First-principles data

Cu-for-Ir substitution at the coincidence-site-lattice interface of IrAl(110) with O-terminated α-quartz SiO2(0001), 1 solute per 1.27 nm², 10:6 surface unit cell match, twist angle 0°, SiO2 strain 1.4% and -0.6%
functional: RPBE
remark: not checked against measurements; an idealized interface, with no sites tried inside the SiO2; the partner has distorted
E_seg,min (from a substitutional site in bulk IrAl, negative if bound): -1.98 eV

substitutional Cl at the Ir site of the Σ5 (310)[001] symmetric tilt grain boundary in CsCl-type IrAl, 0.85 nm² per solute atom
functional: PBEsol
remark: not checked against measurements
E_seg,min (from a substitutional site in bulk IrAl, negative if bound): -1.76 eV